- tetragonal IrRh2Mn [I4/mmm]: DFT (r2SCAN) ε_2 at 0.5 eV excluding the intraband (Drude) term 123, ε_2 at 0.75 eV excluding the intraband (Drude) term 92, ε_2 at 1 eV excluding the intraband (Drude) term 63, ε_2 at 1.25 eV excluding the intraband (Drude) term 54, ε_2 at 1.5 eV excluding the intraband (Drude) term 48, ε_2 at 2 eV excluding the intraband (Drude) term 43
- hexagonal Ir3WY2 [P63/mmc]: DFT (r2SCAN) ε_2 at 3 eV excluding the intraband (Drude) term 20, ε_2 at 5 eV excluding the intraband (Drude) term 9.9